Calculated properties

A sheet of SnSSe was studied in DFT (PBEsol) (remark: doubtful), where its conduction-band effective mass equals 0.33 m_0.
TaGa3 (space group I4/mmm, tetragonal) (under an applied pressure of 9 GPa) was studied in r2SCAN meta-GGA, where its mean density of states in a window of roughly ±0.2 eV centred on EF equals 0.133 states/eV per atom.